We ran PET-OMat-S+D3(BJ) (machine-learned potential) on monoclinic Ga₄TeSe₃ (Cm) (+0.8% [010] uniaxial strain) and found that its volume is 26 Å3/atom.
When spinel magnesium cobaltite is calculated with PBEsol, the volume is 9 Å3/atom.
When monoclinic Cu₂ZnSiSSe₃ (Cc) is calculated with PBEsol, the volume is 20 Å3/atom.
When OsGaO4 (P21/c) (-0.5% biaxial strain in the (100) plane) is calculated with r2SCAN, the volume is 10 Å3/atom.
When Ge7S6Se (R-3) is calculated with PET-MAD-S 1.6 (machine-learned potential), the volume is 21 Å3/atom.
When Al4PNSb2 (I-42m) is calculated with PBEsol, the volume is 21 Å3/atom.
We ran GFN1-xTB (tight binding) on orthorhombic Si₄Ge₃Sn (Pmm2) and found that its volume is 24 Å3/atom.
When trigonal BaZn₂Bi₂ (P3̄m1) is calculated with PET-OMAD-S (machine-learned potential), the volume is 30 Å3/atom.
When cubic TiCoCuIr (F4̄3m) is calculated with r2SCAN (remark: doubtful), the volume is 13 Å3/atom.
We ran HSE06 on rhombohedral Ir₃Mg₄ (R3̄m) (remark: doubtful: it relaxed to a cell whose proportions differ from the given one's by over 8%) and found that its volume is 17 Å3/atom.
We ran r2SCAN on tetragonal FePt₄PdSb (P4/mmm) and found that its volume is 17 Å3/atom.
We ran r2SCAN on tetragonal LiFeSe₂ (I4̄2d) (remark: not the ground state; doubtful: it relaxed to a cell whose proportions differ from the given one's by over 8%) and found that its volume is 24 Å3/atom.
When NbSbO5 (P4/nmm) is calculated with PET-MAD-S 1.6 (machine-learned potential), the volume is 14 Å3/atom.
We ran PBEsol on hexagonal HfAuZn₄ (P6/mmm) (-1.6% [0001] uniaxial strain) and found that its volume is 15 Å3/atom.
We ran r2SCAN on trigonal AlSiO₃ (P3̄1m) (-1% [11̄00] uniaxial strain) and found that its volume is 11 Å3/atom.
We ran HSE06 on trigonal La₂Sc₃LuO₉ (P3m1) and found that its volume is 13 Å3/atom.